inverse Heusler Fe2CoSi [F-43m, #216] (j: 0.5, double counting: fixed, bands: r2scan, kelvin: 600) was studied in r²SCAN+DMFT at 600 K with J = 0.5 eV and a fixed double counting, paramagnetic, where its PM-state E_gap (DMFT) equals 0.0 eV, its largest long-lived local moment along one axis in paramagnetic DMFT equals 1.40 μB and its highest DMFT-calculated instantaneous local moment along the quantization axis equals 2.05 μB.